YHf$_2$N$_3$ in P$\bar{3}$m1, #164 | Eliashberg theory (on r2SCAN's linear response, with PBEsol's spin-orbit correction) | Sommerfeld coefficient γ in r2SCAN, with any correction for spin-orbit coupling 5.65 mJ/(mol K²) | superconducting temperature by anisotropic Eliashberg theory in r2SCAN, with any correction for spin-orbit coupling 4.9 K | electron-phonon coupling λ 0.60 | superconducting temperature by isotropic Eliashberg theory in r2SCAN, with any correction for spin-orbit coupling 4.7 K | spread of the superconducting gap over the Fermi surface in r2SCAN, with any correction for spin-orbit coupling 42 % | London penetration depth without defects in r2SCAN, with any correction for spin-orbit coupling 37 nm
Sc$_2$Zn$_{15}$Al$_2$ in R$\bar{3}$m, #166 | r2SCAN with the coupling to phonons | Sommerfeld coefficient γ in r2SCAN, with any correction for spin-orbit coupling 11.81 mJ/(mol K²)